Computed values

At the DFT (r2SCAN) level, FeCoNi2 (space group I4/mmm) shows a maximum atomic magnetic moment μ_max of 3.01 μ_B, a spontaneous magnetization of 1.60 T, an absolute spin polarisation at the Fermi level of 53 % and a magnetic energy difference ΔE = E_other − EFM (lowest-energy other order) of 122 meV per magnetic atom.